Task: estimate the HSE06 result for hexagonal WC (P-6m2) (uniaxially strained by -1.5% along [11-20]).
Answer: density of electronic states g(E) within roughly 0.2 eV on either side of the Fermi level 0.086 states/eV per atom, strain-induced change in total energy 5.216 meV per atom and uniaxial stress σ (positive in tension) -11.15 GPa

Task: estimate the PBEsol result for B20 CrGe (uniaxial strain ∥ [111]: +1.5%, transverse dimensions constant).
Answer: density of electronic states g(E) within roughly 0.2 eV on either side of the Fermi level 0.966 states/eV per atom, spin polarisation in the vicinity of the Fermi level 32.06 %, largest single-site spin moment (m_max) 0.855 Bohr magnetons, strain-induced change in total energy 2.740 meV per atom and uniaxial stress σ (positive in tension) 4.439 GPa

Q: What does OFR2 give for cubic Hf3AuN (Pm-3m) (-1% isotropic strain within the (110) plane)?
A: The density of electronic states g(E) within roughly 0.2 eV on either side of the Fermi level is 0.525 states/eV per atom, the strain-induced change in total energy is 3.323 meV per atom and the avg. in-plane stress (+ = tension) is -3.257 GPa.

Task: estimate the WC result for Ga3BN3P (Cm) (at 9 GPa).
Answer: density of electronic states g(E) within roughly 0.2 eV on either side of the Fermi level 0.029 states/eV per atom

Task: estimate the PBEsol result for tetragonal TaRhCo2 (P4/mmm) (biaxially strained by -3% in the (100) plane, cell otherwise fixed).
Answer: density of electronic states g(E) within roughly 0.2 eV on either side of the Fermi level 0.790 states/eV per atom, average vF 3.310 10⁵ m/s, strain-induced change in total energy 48.27 meV per atom and avg. in-plane stress (+ = tension) -21.90 GPa

Task: estimate the r2SCAN+D3(BJ)-ATM result for tetragonal Nb5RuGe2 (P-4m2).
Answer: density of electronic states g(E) within roughly 0.2 eV on either side of the Fermi level 0.432 states/eV per atom

Q: What does BEEF-vdW give for orthorhombic Lu3CAs (Cmcm)?
A: The density of electronic states g(E) within roughly 0.2 eV on either side of the Fermi level is 0.710 states/eV per atom.

Task: estimate the revTPSS result for tetragonal Cu3AsS4 (I-42m) (at 1.5 GPa).
Answer: density of electronic states g(E) within roughly 0.2 eV on either side of the Fermi level 0.073 states/eV per atom